At the PBE0-D3(BJ)/SMD//B3LYP-D4 level, the aqueous cleavage of the Si-N bond of SiF3-NHSiH3 (a cluster model of silicon nitride) by HF with H3PO4 (3 further explicit waters, etchant at 1 mol/L, its parts already together, associative path) (remark: this method missed its lab check; no saddle was found, so a constrained structure stands in for it) shows a free energy of the Si–N bond-breaking transition state TS4 relative to the isolated reactants at 25 °C of -2.8 kJ mol⁻¹.

According to LC-ωPBE-D3(BJ)/SMD//B3LYP-D4, the aqueous oxidation of the Si-Si bond of SiH(SiH3)F-SiH3 (a cluster model of silicon) by HO2⁻ (3 further explicit waters, etchant at 1 mol/L, multistep oxidation) (remark: this method missed its lab check) has a Gibbs energy of the fourth transition state relative to the separated reactants (Si-O forms, Si-Si breaks, O-O breaks and H transfer, 25 °C) of 17.3 kJ/mol and a relative Gibbs energy of the post-reaction complex (25 °C, separated reactants as zero) of -542.3 kJ mol⁻¹.